AlTaO4 (Cmmm), at 6 GPa | GW (G0W0@PBE) | theoretical band gap: 3.6 eV
MnCoFe6 (Pmm2, no. 25) | r2SCAN meta-GGA | theoretical band gap: 0.0 eV
InGaAlP3 (P3m1, no. 156), (0001) biaxial strain, ε = -2% | PBE+D3(BJ) | theoretical band gap: 1.1 eV
LaLuO3 (P3m1, no. 156) | revPBE | theoretical band gap: 4.2 eV; vs experimental value: LaLuO3 (perovskite, Pnma): optical gap 5.6 eV
Ti3PtSi4 (P21/m, no. 11), +2.4% uniaxial deformation along [100] | DFT (PBEsol) | theoretical band gap: 0.0 eV
BiAsS3, ultrathin sheet, cell parameters taken from BiSbS3 | HSE06@PBE | theoretical band gap: 1.6 eV
In3AsSb2 (I-4m2, no. 119), (001) biaxial strain, ε = +2.25% | r2SCAN meta-GGA | theoretical band gap: 0.0 eV
gamma-Si3N4, +5.4% shear deformation between [001] and [110] | GLLB-SC | theoretical band gap: 4.9 eV; vs experimental value: unstrained Si3N4 (γ, spinel, Fd-3m): band gap 5.05 eV